Simulation summary

ScAlTeO₆ [P3̄1c, No. 163] by DFT (r2SCAN) → closest Al–O contact distance 1.90 Å, closest Te–O contact distance 1.92 Å, closest Sc–O contact distance 2.15 Å
Sr₄YIn₅ [P4/mmm, No. 123] by DFT (r2SCAN) → wavelength of the dip in R(λ) 520 nm, reflectivity at the dip 56 %